Simulation summary

| Formula | Space group | Case | Functional | Atomic volume [A^3/atom] |
|---|---|---|---|---|
| Y5C | C2/m | - | HSE12s | 28.6 |
| Ti3NbIn2 | P4/mmm | P = 10 GPa | HSE | 17.2 |
| Zn2STe | P3m1 | - | Stillinger-Weber (force field) | 24.2 |
| K2CsSbO4 | I-4 | - | r2SCAN+D3(BJ) | 22.0 |